First-principles data

Calculations on MoWO4Cl4 [Pm] with DFT-LDA (remark: doubtful: it includes the strain energy of another functional's geometry) yield a formation energy referenced to the Pmc21 phases of WO2Cl2 and MoO2Cl2 of 1.714 meV/atom.